Calculated properties

DFT-r2SCAN predicts that TmCuPb in P63mc has a density of 11.29 g/cm³, an energy above competing phases of 30 meV/atom and a states at Fermi level of 0.12 per eV per atom.